First-principles data

| Crystal | Space group | System | Functional | Remark | Highest zone-center phonon frequency [cm⁻¹] |
|---|---|---|---|---|---|
| CaPtPb2O6 | Cmmm | - | DFT (r2SCAN) | without LO-TO splitting | 611 |
| SrTe | P63/mmc, #194 | - | DFT (PBEsol) | without LO-TO splitting | 164 |
| ordered Hg0.25Zn0.75S0.75Se0.25 | P3m1, #156 | - | Stillinger-Weber (force field) | without LO-TO splitting | 454 |
| GaZr3 | P63/mmc, #194 | - | PET-OMat-S (machine-learned potential) | without LO-TO splitting | 207 |
| CsKNaSb | P-3m1 | -3% uniaxial strain along [11-20] | DFT (PBEsol) | without LO-TO splitting | 160 |
| NiCr | P4/mmm, #123 | - | DFT (PBEsol) | without LO-TO splitting | 299 |
| InMgCa | P4/nmm, #129 | at a pressure of 2 GPa | DFT (PBEsol) | without LO-TO splitting | 254 |
| Ba2N2Br | C2/c, #15 | under uniaxial strain of -2.4% in the [100] direction, other dimensions fixed | DFT (r2SCAN) | without LO-TO splitting | 1295 |
| HfScN | P-6m2, #187 | - | PET-OMat-S (machine-learned potential) | without LO-TO splitting | 536 |
| AgPt2Hf | P4/mmm, #123 | - | PET-OMat-S (machine-learned potential) | without LO-TO splitting | 174 |
| Y2SeH4 | R-3m | on the lattice of Y2SH4 | DFT (r2SCAN) | without LO-TO splitting | 1267 |
| CsRbHCl | R3m | -0.8% biaxial strain in the (0001) plane | PET-OMat-S (machine-learned potential) | without LO-TO splitting | 561 |